compound  system  functional  remark  log10 of the uptake rate on oxidised TiN over that on SiO2 at 150 °C  log10 of the uptake rate on oxidised TiN over that on SiO2 at 250 °C  log10 of the uptake rate on oxidised TiN over that on SiO2 at 350 °C
TiN(111) bearing a full monolayer of O on the next N sites, one third of them capped with H, vs. amorphous SiO2 at 4.1 OH/nm²  initial uptake of HfCl4 after the inhibitor bis(dimethylamino)dimethylsilane (100 Pa; a full layer wherever it stays), under 10 Pa of precursor  transition-state theory on r2SCAN+rVV10 (no better than guessing on published processes)  this method missed its lab check on sticking probabilities; first steps on ideal surfaces, not a film's selectivity; one patch of a glass that a learned potential made; the slab has a lower form; this approach missed its lab check on selectivity; uptake on SiO2 is rough; uptake on oxidised TiN is rough  0.0  0.2  0.7